Within r²SCAN+rVV10, the reaction P (second layer) + Ge (top layer) → P (top layer) + Ge (second layer) (direct exchange between the top two layers; the two bonded atoms swap places directly, with no adatom or vacancy to help) on clean Ge(001)-(2×1) (2.56 nm² cell) (remark: not checked against measurements; its electronic state is in doubt) is found to have an activation barrier relative to an intermediate of 1.54 eV, an Ea,rev of 1.73 eV and an overall energy barrier (largest rise from any state to a later one) of 1.54 eV.

Within ωB97M-V//r²SCAN+rVV10, the reaction AsHC(CH3)3* → AsH2* + CH2C(CH3)2(g) (β-hydride elimination; the group's β H atom goes to the As atom that bore the alkyl) at the two atoms of one dimer (Ge-AsHC(CH3)3 and Ge-H) on otherwise hydrogen-terminated Si(001) 2x1 surface whose outermost substrate layer is Ge (2.36 nm² cell) (remark: not checked against measurements; a lower path may exist; a structure isn't fully relaxed) is found to have an Ea of 2.74 eV and a reverse activation energy from the adsorbed products of 1.79 eV.

Within HSE06-D3(BJ)//r²SCAN+rVV10, the reaction H2O(g) → OH* + H* (dissociative adsorption) at two bonded surface atoms (bare Si and bare Si) on otherwise H-terminated Si(110) (1.25 nm² cell) (remark: r2SCAN+rVV10 missed its lab check on barriers) is found to have a forward reaction barrier from the adsorbed state of 0.62 eV, a transition state energy with respect to the isolated reactants of -0.27 eV and an Ea,rev of 2.45 eV.

The reaction Mo(MeCp)(CO)2(NO) → Mo(MeCp)(CO)(NO)* + CO* (Mo(MeCp)(CO)2(NO) = dicarbonyl(methylcyclopentadienyl)(nitrosyl)molybdenum) on Pt (111), bare (1.07 nm² cell) was studied in rev-vdW-DF2//r²SCAN+rVV10 (remark: r2SCAN+rVV10 missed its lab check on barriers; a lower path may exist; its electronic state is in doubt), where its transition-state energy relative to the adsorbed state equals 0.23 eV and its TS energy relative to separated reactants equals -2.48 eV.